Q: What does r²SCAN give for Au-197 Mossbauer data on silver palladium gold fluoride (AgPdAuF₆) (P4₂nm)?
A: The quadrupole splitting (Au) is 0.26 mm/s, the field gradient Vzz (Au) is 2.32 ×10²¹ V/m² and the field gradient's asymmetry (Au) is 0.56.